{"compound": "AlCu", "space_group": "P4/mmm, No. 123", "measured": "AlCu (η, C2/m): density = 5.31 g/cm³", "method": "DFT (PBE)", "lattice parameter a [Å]": 2.862, "c-axis length [Å]": 3.288, "ρ [g cm⁻³]": 5.583, "average nearest-neighbour interatomic distance [Å]": 2.607, "shortest Cu–neighbor distance in the first coordination shell [Å]": 2.607, "first-shell Cu bond distance (max.) [Å]": 2.862}
{"compound": "Au₂In₃Ag", "space_group": "R3m, No. 160", "method": "PW91", "mean density of states in a window of roughly ±0.2 eV centred on E_F [states/eV per atom]": 0.330}